First-principles data

At the MACE-MPA-0 (machine-learned potential) level, O6 Pb2 Ti1 Zr1 (Amm2) (-1.5% (001) biaxial strain) shows a volume of 15.0 Å³ per atom.
According to PET-OMAD-S (machine-learned potential), Pb4 S5 Sn1 (Immm) (shear strain of +4.5% between the [100] and [001] directions) has a strain energy of 10.18 meV/atom and a σ_shear of 2.877 GPa.